Computed values

When tetragonal Sr₂Pd₅AuGa₂ in P4mm is calculated with DFT (PBEsol) (remark: doubtful: the cell and its end members may not have kept one structure), the energy of mixing from SrAu3Ga and SrPd3Ga in the P4/nmm structure is -19.30 meV/atom.